Calculated properties

Compound  Symmetry  System  Functional  Remark  Result
Ca₂GeB₂O₇  P-42₁m  for T = 600 K  r2SCAN  -  lattice thermal conductivity 3.7 W/(m K); isotopically pure lattice thermal conductivity 3.8 W/(m K); lattice thermal conductivity in 100 nm grains 3.0 W/(m K); lattice thermal diffusivity 1.1 mm²/s; isochoric heat capacity 3.41 MJ/(m³ K); heat capacity weighted anharmonic linewidth percent of frequency 4.0
AgInSiSe₄  I-4  for T = 600 K  r2SCAN+rVV10  -  lattice thermal conductivity (a) 0.68 W/(m K); lattice thermal conductivity (b) 0.68 W/(m K); lattice thermal conductivity (c) 0.75 W/(m K)
VOCl  Pmmn  at 600 K  r2SCAN+U+rVV10  -  lattice thermal conductivity (a) 10 W/(m K); lattice thermal conductivity (b) 9.4 W/(m K); lattice thermal conductivity (c) 0.87 W/(m K)
antiperovskite Sr3SnO  Pm-3m  at 300 K  r2SCAN+rVV10  -  lattice thermal conductivity 3.8 W/(m K); isotopically pure lattice thermal conductivity 3.8 W/(m K); lattice thermal conductivity in 100 nm grains 3.0 W/(m K); lattice thermal diffusivity 2.6 mm²/s; isochoric heat capacity 1.46 MJ/(m³ K); heat capacity weighted anharmonic linewidth percent of frequency 2.4
Cu₂InBSe₄  I-4  for T = 300 K  r2SCAN  -  lattice thermal conductivity (a) 3.4 W/(m K); lattice thermal conductivity (b) 3.4 W/(m K); lattice thermal conductivity (c) 3.3 W/(m K)
Mg₃(BO₃)₂  Pnnm  for T = 300 K  r2SCAN  -  lattice thermal conductivity 12 W/(m K); isotopically pure lattice thermal conductivity 12 W/(m K); lattice thermal conductivity in 100 nm grains 8.6 W/(m K); lattice thermal diffusivity 4.3 mm²/s; isochoric heat capacity 2.80 MJ/(m³ K); heat capacity weighted anharmonic linewidth percent of frequency 1.2
MnGaCr₄S₈  F-43m  for T = 300 K  r2SCAN  metallic, and in good metals electrons carry most of the heat; the lattice part leaves out scattering by electrons, so may be too high  lattice thermal conductivity 11 W/(m K); isotopically pure lattice thermal conductivity 11 W/(m K); lattice thermal conductivity in 100 nm grains 5.3 W/(m K); lattice thermal diffusivity 5.2 mm²/s; isochoric heat capacity 2.02 MJ/(m³ K); heat capacity weighted anharmonic linewidth percent of frequency 0.86
Bi₂Ga₂Al₂O₉  Pbam  for T = 600 K  r2SCAN  -  lattice thermal conductivity 3.3 W/(m K); isotopically pure lattice thermal conductivity 3.3 W/(m K); lattice thermal conductivity in 100 nm grains 2.5 W/(m K); lattice thermal diffusivity 1.1 mm²/s; isochoric heat capacity 3.01 MJ/(m³ K); heat capacity weighted anharmonic linewidth percent of frequency 3.7
La2OSeF2  R-3m  at 300 K  r2SCAN  -  lattice thermal conductivity 3.4 W/(m K); isotopically pure lattice thermal conductivity 3.5 W/(m K); lattice thermal conductivity in 100 nm grains 2.7 W/(m K); lattice thermal diffusivity 1.7 mm²/s; isochoric heat capacity 2.02 MJ/(m³ K); heat capacity weighted anharmonic linewidth percent of frequency 2.7
Cd₃TeSe₂  Fdd2  for T = 300 K  r2SCAN+rVV10  -  lattice thermal conductivity 2.7 W/(m K); isotopically pure lattice thermal conductivity 2.7 W/(m K); lattice thermal conductivity in 100 nm grains 1.5 W/(m K); lattice thermal diffusivity 2.1 mm²/s; isochoric heat capacity 1.32 MJ/(m³ K); heat capacity weighted anharmonic linewidth percent of frequency 3.2
BaAl4O7  C2/c  at 600 K  r2SCAN  -  lattice thermal conductivity (a) 3.0 W/(m K); lattice thermal conductivity (b) 3.4 W/(m K); lattice thermal conductivity (c) 5.1 W/(m K)
RbIO₄  I4₁/a  for T = 300 K  r2SCAN  -  lattice thermal conductivity 0.92 W/(m K); isotopically pure lattice thermal conductivity 0.92 W/(m K); lattice thermal conductivity in 100 nm grains 0.82 W/(m K); lattice thermal diffusivity 0.54 mm²/s; isochoric heat capacity 1.72 MJ/(m³ K); heat capacity weighted anharmonic linewidth percent of frequency 5.4
Cu₃MnSe₂S₂  C2  for T = 300 K  r2SCAN  metallic, and in good metals electrons carry most of the heat; the lattice part leaves out scattering by electrons, so may be too high  lattice thermal conductivity (a) 4.0 W/(m K); lattice thermal conductivity (b) 3.6 W/(m K); lattice thermal conductivity (c) 3.8 W/(m K)
AgAl₅S₈  F-43m  for T = 300 K  r2SCAN  -  lattice thermal conductivity 3.1 W/(m K); isotopically pure lattice thermal conductivity 3.1 W/(m K); lattice thermal conductivity in 100 nm grains 2.3 W/(m K); lattice thermal diffusivity 1.6 mm²/s; isochoric heat capacity 1.93 MJ/(m³ K); heat capacity weighted anharmonic linewidth percent of frequency 2.2
V3MoS8  Cm  at 600 K  r2SCAN+rVV10  metallic, and in good metals electrons carry most of the heat; the lattice part leaves out scattering by electrons, so may be too high  lattice thermal conductivity 16 W/(m K); isotopically pure lattice thermal conductivity 16 W/(m K); lattice thermal conductivity in 100 nm grains 11 W/(m K); lattice thermal diffusivity 7.1 mm²/s; isochoric heat capacity 2.26 MJ/(m³ K); heat capacity weighted anharmonic linewidth percent of frequency 1.0
BaPr₂CoS₅  I4/mcm  for T = 300 K  r2SCAN  -  lattice thermal conductivity (a) 1.5 W/(m K); lattice thermal conductivity (b) 1.5 W/(m K); lattice thermal conductivity (c) 1.5 W/(m K)
half-Heusler VRuSb  -  for T = 600 K  r2SCAN  -  lattice thermal conductivity 7.8 W/(m K); isotopically pure lattice thermal conductivity 7.9 W/(m K); lattice thermal conductivity in 100 nm grains 5.5 W/(m K); lattice thermal diffusivity 3.5 mm²/s; isochoric heat capacity 2.25 MJ/(m³ K); heat capacity weighted anharmonic linewidth percent of frequency 1.3
NiRuSbO₆  P-31c  for T = 600 K  r2SCAN+U  -  lattice thermal conductivity 5.0 W/(m K); isotopically pure lattice thermal conductivity 5.1 W/(m K); lattice thermal conductivity in 100 nm grains 3.7 W/(m K); lattice thermal diffusivity 1.5 mm²/s; isochoric heat capacity 3.44 MJ/(m³ K); heat capacity weighted anharmonic linewidth percent of frequency 2.7
SrNi2F8  C2  at 600 K  r2SCAN+U  -  lattice thermal conductivity (a) 1.0 W/(m K); lattice thermal conductivity (b) 1.3 W/(m K); lattice thermal conductivity (c) 1.6 W/(m K)
AgRhSnS4  Imma  at 600 K  r2SCAN  -  lattice thermal conductivity 2.2 W/(m K); isotopically pure lattice thermal conductivity 2.2 W/(m K); lattice thermal conductivity in 100 nm grains 1.5 W/(m K); lattice thermal diffusivity 1.1 mm²/s; isochoric heat capacity 1.98 MJ/(m³ K); heat capacity weighted anharmonic linewidth percent of frequency 3.2
Ag₂FeAlO₄  P-3m1  for T = 600 K  r2SCAN+U  -  lattice thermal conductivity 11 W/(m K); isotopically pure lattice thermal conductivity 11 W/(m K); lattice thermal conductivity in 100 nm grains 8.3 W/(m K); lattice thermal diffusivity 3.3 mm²/s; isochoric heat capacity 3.29 MJ/(m³ K); heat capacity weighted anharmonic linewidth percent of frequency 3.1
Ba₆Sc₂Al₄O₁₅  P2/c  for T = 300 K  r2SCAN  -  lattice thermal conductivity 1.9 W/(m K); isotopically pure lattice thermal conductivity 1.9 W/(m K); lattice thermal conductivity in 100 nm grains 1.5 W/(m K); lattice thermal diffusivity 0.87 mm²/s; isochoric heat capacity 2.17 MJ/(m³ K); heat capacity weighted anharmonic linewidth percent of frequency 3.7
Zr₂Pd₂InSb  I-42d  for T = 600 K  r2SCAN  -  lattice thermal conductivity 5.7 W/(m K); isotopically pure lattice thermal conductivity 5.8 W/(m K); lattice thermal conductivity in 100 nm grains 3.9 W/(m K); lattice thermal diffusivity 3.0 mm²/s; isochoric heat capacity 1.91 MJ/(m³ K); heat capacity weighted anharmonic linewidth percent of frequency 1.0
MnTiTeO₆  P-31c  for T = 300 K  r2SCAN+U  -  lattice thermal conductivity 5.4 W/(m K); isotopically pure lattice thermal conductivity 5.5 W/(m K); lattice thermal conductivity in 100 nm grains 4.0 W/(m K); lattice thermal diffusivity 2.1 mm²/s; isochoric heat capacity 2.61 MJ/(m³ K); heat capacity weighted anharmonic linewidth percent of frequency 2.0